| formula | system | method | remark | result |
|---|---|---|---|---|
| anion-doped polar o-Hf0.5Zr0.5O2 with 1.56% of the anion sites occupied by C and 1.56% of the O sites vacant as charge compensation | zero stress, single Hf16Zr16CO62 SQS, lowest-energy unconstrained switching path found, 32 f.u. reversed | HSE06 on r2SCAN+rVV10 geometries | not checked against measurements | energy barrier to polarisation reversal, ΔEb 29.1 meV per formula unit |
| cation-codoped polar orthorhombic Hf0.5Zr0.5O2 containing Ba (6.25% of cation sites) and Ta (12.5% of cation sites) | stress-free cell, one SQS of composition Hf13Zr13Ta4Ba2O64, uniform +P to -P reversal, polar ↔ spacer layers | DFT-r2SCAN | not checked against measurements; another path to the same state is lower | energy barrier to polarisation reversal, ΔEb 34.0 meV per formula unit |
| Hf0.5Zr0.5O2 (Pca2₁) doped with Sn at 6.25% of the cation sublattice | (001) layer under equibiaxial strain of -2%, one Hf15Zr15Sn2O64 special quasi-random cell, domain-wall-free polarization reversal through the tetragonal phase | DFT-r2SCAN | not checked against measurements | energy barrier to polarisation reversal, ΔEb 67.6 meV per formula unit; energy difference between the reversed and initial states at fixed dopant positions 1.1 meV per formula unit; Ps along c (ΔP/2) 57.5 μC cm⁻² |
| polar orthorhombic (Pca21) ZrO2 | (101) orientation, 0% biaxial strain, uniform P reversal, +P → tetragonal → -P | HSE06 on r2SCAN+rVV10 geometries | not checked against measurements | energy barrier to polarisation reversal, ΔEb 41.5 meV per formula unit |
| (Mg, Zr)-codoped w-GaN with Mg on 16.7% and Zr on 16.7% of cation sites | (0001) film, equibiaxial strain 0%, one SQS realization (Ga32Mg8Zr8N48), lowest unconstrained path found for polarization switching in 48 f.u. | DFT (LDA) | not checked against measurements | energy barrier to polarisation reversal, ΔEb 90.5 meV per formula unit |
| polar orthorhombic (Pca21) HfO2 with Gd on 6.25% of the cation sites and compensating vacancies on 1.56% of the O sites | (111) film at -1% biaxial strain, one quasi-random Hf30Gd2O63 cell, uniform polarization reversal through the tetragonal structure | DFT (LDA) | not checked against measurements | energy barrier to polarisation reversal, ΔEb 62.3 meV per formula unit; energy difference between the reversed and initial states at fixed dopant positions 23.8 meV per formula unit; Ps along c (ΔP/2) 53.2 μC cm⁻² |
| Pca2₁ HfO2 with 6.25% In on cation sites, compensated by vacancies on 1.56% of O sites | ε = -2% (biaxial), (111) film, Hf30In2O63 SQS supercell, uniform P reversal, spacer and polar layers trading places | DFT-PBEsol | not checked against measurements | energy barrier to polarisation reversal, ΔEb 47.2 meV per formula unit; energy difference between the reversed and initial states at fixed dopant positions 14.4 meV per formula unit; Ps along c (ΔP/2) 53.3 μC cm⁻² |
| polar orthorhombic (Pca21) HfO2 with Sc on 12.5% of the cation sites and compensating vacancies on 3.12% of the O sites | (111) film at -2% biaxial strain, one quasi-random Hf28Sc4O62 cell, uniform polarization reversal with the polar and spacer layers swapping roles | DFT-r2SCAN | not checked against measurements | energy barrier to polarisation reversal, ΔEb 72.7 meV per formula unit; energy difference between the reversed and initial states at fixed dopant positions 43.2 meV per formula unit; Ps along c (ΔP/2) 49.5 μC cm⁻² |
| Pca2₁ ZrO2 with 6.25% Mg on cation sites, compensated by vacancies on 3.12% of O sites | ε = 0% (biaxial), (001) film, Zr30Mg2O62 SQS supercell, uniform P reversal, spacer and polar layers trading places | r2SCAN+rVV10 | not checked against measurements; the polar phase is strongly distorted | energy barrier to polarisation reversal, ΔEb 30.5 meV per formula unit; energy difference between the reversed and initial states at fixed dopant positions 27.1 meV per formula unit; Ps along c (ΔP/2) 40.1 μC cm⁻² |
| yttrium-doped wurtzite AlN (33.3% of cation sites) | (0001) film, -3% biaxial strain, Al32Y16N48 SQS cell, homogeneous polarization switching via the h-BN-like structure | DFT-PBEsol | not checked against measurements | energy barrier to polarisation reversal, ΔEb 457.7 meV per formula unit; energy difference between the reversed and initial states at fixed dopant positions 3.7 meV per formula unit |
| cation-codoped polar orthorhombic HfO2 containing Sc (6.25% of cation sites) and Mo (3.12% of cation sites) | stress-free cell, one SQS of composition Hf29Sc2MoO64, uniform +P to -P reversal, polar ↔ spacer layers | DFT (LDA) | not checked against measurements; another path to the same state is lower | energy barrier to polarisation reversal, ΔEb 123.5 meV per formula unit |
| indium-doped wurtzite GaN (16.7% of cation sites) | (0001) film, equibiaxial strain +3%, one SQS realization (Ga40In8N48), lowest unconstrained path found for polarization switching in 48 f.u. | HSE06 on r2SCAN+rVV10 geometries | not checked against measurements | energy barrier to polarisation reversal, ΔEb 95.1 meV per formula unit |
| polar orthorhombic (Pca21) ZrO2 with uncompensated vacancies on 1.56% of the O sites | (111) film at -2% biaxial strain, Zr32O63 cell, uniform polarization reversal with the polar and spacer layers swapping roles | r2SCAN+rVV10 | not checked against measurements | energy barrier to polarisation reversal, ΔEb 33.1 meV per formula unit; energy difference between the reversed and initial states at fixed dopant positions 7.8 meV per formula unit; Ps along c (ΔP/2) 58.9 μC cm⁻²; out-of-plane spontaneous polarization 35.2 μC cm⁻² |
| cation-codoped polar orthorhombic HfO2 containing Si (6.25% of cation sites) and Sn (6.25% of cation sites) | zero stress, single Hf28Si2Sn2O64 SQS, lowest-energy unconstrained switching path found, 32 f.u. reversed | DFT-r2SCAN | not checked against measurements; the polar phase is strongly distorted; the path passes a structure below both polar states; the saddle is unconfirmed | energy barrier to polarisation reversal, ΔEb 4.7 meV per formula unit |
| Pca2₁ HfO2 with 12.5% Ho on cation sites, compensated by vacancies on 3.12% of O sites | zero stress, single Hf28Ho4O62 SQS, lowest-energy unconstrained switching path found, 32 f.u. reversed | DFT-r2SCAN | not checked against measurements; its saddle is one of uniform reversal | energy barrier to polarisation reversal, ΔEb 37.0 meV per formula unit |
| Hf0.5Zr0.5O2 (Pca2₁) doped with Ce at 12.5% of the cation sublattice | ε = +2% (biaxial), (111) film, Hf14Zr14Ce4O64 SQS supercell, uniform P reversal, spacer and polar layers trading places | DFT-r2SCAN | not checked against measurements; another path to the same state is lower | energy barrier to polarisation reversal, ΔEb 39.0 meV per formula unit |
| Hf0.25Zr0.75O2 (Pca2₁) doped with Ti at 3.12% of the cation sublattice | stress-free, single Zr24Hf7TiO64 special quasirandom structure, collective polarization reversal through the nonpolar tetragonal intermediate | HSE06 on r2SCAN+rVV10 geometries | not checked against measurements | energy barrier to polarisation reversal, ΔEb 43.1 meV per formula unit |
| wurtzite GaN with Be on 4.17% of the cation sites and Ge on 4.17% of the cation sites | stress-free, one quasi-random Ga44Be2Ge2N48 cell, lowest unconstrained path found for polarization reversal in 48 formula units | DFT-PBEsol | not checked against measurements | energy barrier to polarisation reversal, ΔEb 110.7 meV per formula unit |
| cation-codoped polar orthorhombic HfO2 containing Sc (12.5% of cation sites) and Mo (6.25% of cation sites) | zero stress, single Hf26Sc4Mo2O64 SQS, lowest-energy unconstrained switching path found, 32 f.u. reversed | HSE06 on r2SCAN+rVV10 geometries | not checked against measurements; the saddle is unconfirmed | energy barrier to polarisation reversal, ΔEb 26.1 meV per formula unit |
| cation-codoped polar orthorhombic ZrO2 containing Ca (6.25% of cation sites) and Mo (6.25% of cation sites) | zero stress, single Zr28Ca2Mo2O64 SQS, lowest-energy unconstrained switching path found, 32 f.u. reversed | DFT-PBEsol | not checked against measurements; the path passes a structure below both polar states; its saddle is one of uniform reversal | energy barrier to polarisation reversal, ΔEb 11.2 meV per formula unit |
| Pca2₁ ZrO2 with 6.25% Sr on cation sites, compensated by vacancies on 3.12% of O sites | (001) epitaxial film, biaxial strain of 0%, alloy modelled by one Zr30Sr2O62 SQS, spatially uniform switching by oxygen transit through the metal planes, via Pbcm | DFT-PBEsol | not checked against measurements | energy barrier to polarisation reversal, ΔEb 122.9 meV per formula unit; energy difference between the reversed and initial states at fixed dopant positions 0.0 meV per formula unit; Ps along c (ΔP/2) 62.5 μC cm⁻² |
| polar orthorhombic (Pca21) ZrO2 with La on 9.38% of the cation sites and V on 9.38% of the cation sites | stress-free, one quasi-random Zr26La3V3O64 cell, lowest unconstrained path found for polarization reversal in 32 formula units | HSE06 on r2SCAN+rVV10 geometries | not checked against measurements; the polar phase is strongly distorted | energy barrier to polarisation reversal, ΔEb 27.4 meV per formula unit |
| Pca2₁ Hf0.5Zr0.5O2 with 6.25% Ca on cation sites, compensated by vacancies on 3.12% of O sites | (111) film, equibiaxial strain +2%, one SQS realization (Hf15Zr15Ca2O62), lowest unconstrained path found for polarization switching in 32 f.u. | DFT (LDA) | not checked against measurements | energy barrier to polarisation reversal, ΔEb 26.5 meV per formula unit |
| (Mg, Hf)-codoped w-Al0.67Sc0.33N with Mg on 4.17% and Hf on 4.17% of cation sites | stress-free, single Al28Sc16Hf2Mg2N48 special quasirandom structure, collective polarization reversal through the hexagonal-BN-like intermediate | DFT-PBEsol | not checked against measurements; probably an upper bound | energy barrier to polarisation reversal, ΔEb 28.9 meV per formula unit |